{"formula": "Mg2CaBN3", "sg": "P63/mmc, #194", "xc": "HSE12", "calculated smallest direct gap [eV]": 2.310}
{"formula": "YAgSe2", "sg": "C2", "case": "on the lattice of YAgS2", "xc": "HSE06", "calculated smallest direct gap [eV]": 2.814}
{"formula": "RbAg2H2F", "sg": "I4/mmm, #139", "case": "on the lattice of RbK2H2F", "xc": "PBEsol", "calculated smallest direct gap [eV]": 1.455}
{"formula": "Cs3H2F", "sg": "Immm, #71", "case": "+1.5% biaxial strain in the (001) plane", "xc": "r2SCAN", "calculated smallest direct gap [eV]": 3.211}
{"formula": "ordered In0.25Ga0.75P0.5Sb0.5", "sg": "P3m1, #156", "xc": "HISS", "remark": "doubtful", "calculated smallest direct gap [eV]": 0.320}
{"formula": "MgS (magnesium sulfide)", "sg": "P42/mnm, #136", "case": "+1% biaxial strain in the (110) plane", "xc": "DSH", "calculated smallest direct gap [eV]": 5.405}
{"formula": "Sr2GeSe3", "sg": "P-3m1, #164", "case": "on the lattice of Sr2SnSe3", "xc": "r2SCAN", "calculated smallest direct gap [eV]": 1.817}
{"formula": "ZnWN2", "sg": "P63/mmc", "case": "-2.25% biaxial strain in the (10-10) plane, other dimensions held", "xc": "HSE06", "calculated smallest direct gap [eV]": 2.526}
{"formula": "BeAgVO4", "sg": "I-4", "xc": "r2SCAN", "calculated smallest direct gap [eV]": 2.342}
{"formula": "ordered Mo0.75W0.25O3", "sg": "Cm, #8", "case": "+2.4% biaxial strain in the (001) plane", "xc": "HISS", "calculated smallest direct gap [eV]": 3.456}
{"formula": "Ag3P11", "sg": "Cm, #8", "xc": "HSEsol", "calculated smallest direct gap [eV]": 1.824}
{"formula": "Hf2PtS5Se", "sg": "P3m1, #156", "case": "+1% uniaxial strain along [1-100]", "xc": "DD-RSH-CAM", "calculated smallest direct gap [eV]": 2.102}
{"formula": "Sn2Ge3S2Se3", "sg": "R3m", "case": "-0.75% uniaxial strain along [0001]", "xc": "HSEsol", "calculated smallest direct gap [eV]": 0.400}
{"formula": "YScIn2N4", "sg": "C2/m, #12", "case": "-2.4% biaxial strain in the (001) plane", "xc": "DD-PBE0", "calculated smallest direct gap [eV]": 2.910}
{"formula": "KLiZnO2", "sg": "P3m1, #156", "xc": "DD-r2SCANH", "calculated smallest direct gap [eV]": 4.727}
{"formula": "LaAlTa2O8", "sg": "Cmmm, #65", "xc": "HSE06", "calculated smallest direct gap [eV]": 4.301}